DFT results

SnGe4C in Cm, In substituting for Ge (next to 1 C), 6.25% In by HSEsol → DOS within ~0.4 eV of E$_F$ 0.094 states/eV per atom